crystal; space group; method; lattice constant a [Å]; lattice constant c [Å]
trigonal ordered Hf0.75Zr0.25SSe; P3m1; PBE+D3(BJ); 7.333; 5.917